{"formula": "clean Ta(110)", "case": "Ta atom (in Cl3Ta; bonded to 3 Cl, and to 4 Ta of the surface) of reacted TaCl5 (split into Cl3Ta (on Ta) and 2 × Cl (on Ta)), areal coverage of 0.81 per square nanometer", "xc": "RPBE ΔSCF on r2SCAN+rVV10 geometries", "remark": "its lab check passed, but had no case like this; other products may be lower; less sure for a transition metal in a compound", "core-level Ta 4f7/2 binding energy (from the Fermi level, calibrated to one measured line) [eV]": 22.81, "core-level Ta 4f7/2 binding-energy shift (relative to the substrate's own line) [eV]": 1.24}